When SnSiO4(010) (Cmmm) (13.0 Å film) is calculated with GGA-PBEsol (remark: doubtful: it includes the strain energy of another functional's geometry), the surface energy is 1.20 J m⁻².